crystal & symmetry & system & functional & Ir isomer shift relative to Ir metal [mm/s] \\
\hline
CaRuIrGa2 & P4/nmm & 193Ir Mössbauer spectrum & DFT-r2SCAN & 1.25 \\